Task: estimate the LDA result for TiGe in P4/nmm.
Answer: density of states at the Fermi level 0.629 states/eV per atom and mean Fermi velocity 4.413 10⁵ m/s

Q: What does LDA give for GaAl2P3 in P3m1 (on the lattice of GaAl2As3)?
A: The mean electron effective mass is 0.12 m_e.

Q: What does PBEsol give for full-Heusler Co2FeGe (remark: doubtful)?
A: The density of states within about 0.2 eV of the Fermi level is 0.893 states/eV per atom and the spin polarisation near the Fermi level is -56.55 %.

Q: What does PBE give for AlInYN3 in P3m1?
A: The mean electron effective mass is 0.43 m_e.